Computed values

According to BLYP, strontium vanadium fluoride (SrVF₆) (space group R3̄m, rhombohedral) (remark: doubtful: it includes the strain energy of another functional's geometry) has a formation energy from the elements of -3.5 eV atom⁻¹.
At the DFT-LDA level, CdPb₅Se₃S₃ (space group P4/mmm, tetragonal) shows a VRH shear modulus G of 33.06 GPa, an E_VRH of 84.29 GPa, a C11 of 105.6 GPa, a C12 of 62.46 GPa, a C13 of 18.44 GPa and a C33 of 152.0 GPa.
According to PBEsol+DMFT, chromium(II) sulfide (space group P6₃/mmc, hexagonal) (remark: not the ground state) has a max. long-lived d moment (PM state) of 3.869 Bohr magnetons and a largest instantaneous d-shell moment m_inst of 4.015 Bohr magnetons.
At the MS0 level, platinum mercury fluoride (PtHgF₆) (space group R3̄, rhombohedral) (under uniaxial strain of -1.6% in the [0001] direction) shows a computed band gap Eg of 2.0 eV.
According to BLYP, TaTi₃C₂N₂ (space group R3̄m, rhombohedral) has a N(E) within ~0.2 eV of EF of 0.372 states/eV per atom.
At the HSE level, indium manganese vanadium hydride (InMnVH₆) (space group P312, trigonal) (remark: doubtful) shows a total magnetic moment per atom of 0.1 Bohr magnetons per atom.
At the GGA-PBEsol level, ordered Cd₀.₆Zn₀.₄Te (space group R3m, rhombohedral) shows an electron band mass of 0.06 m_e.
At the EAM (force field) level, intermetallic Pd₅Au₂Cu (space group I4/mmm, tetragonal) (under uniaxial strain of +1.5% in the [100] direction) shows a strain energy per atom of 1.154 meV atom⁻¹ and a uniaxial normal stress (compression negative) of 1.593 GPa.
At the DFT-LDA level, rubidium potassium silver phosphide (RbKAgP) (space group P2₁/m, monoclinic) (remark: doubtful) shows a harmonic mean of the directional hole effective masses of 2.164 m_e.
At the r²SCAN level, potassium mercury fluoride (K₂HgF₆) (space group Fm3̄m, cubic) shows a volume of 16 Å^3/atom.
At the HSE06+D3(BJ) level, CS₁₄ (space group R3̄m, rhombohedral) shows a computed band gap Eg of 3.4 eV.
According to PBEsol+DMFT, WNb2Cr2N5 (space group Imm2) has a max. long-lived d moment (PM state) of 2.323 Bohr magnetons and a largest instantaneous d-shell moment m_inst of 2.729 Bohr magnetons.